| compound | space group | system | functional | result |
|---|---|---|---|---|
| AuPb4P2 | C2/m | - | DFT-r2SCAN | ΔHf 0.0 eV atom⁻¹ |
| CsK2AsO4 | I-42m | +0.5% uniaxial strain along [110] | DFT (LDA) | calculated minimum direct band gap 3.262 eV |